DFT results

- rhombohedral potassium yttrium tetrafluoride [R3̄m, No. 166], (112̄0) face, 4.0 Å film: DFT (PBE) average nearest-neighbour interatomic distance 2.231 Å, film thickness (nucleus to nucleus) 2.599 Å, shortest interatomic distance 2.133 Å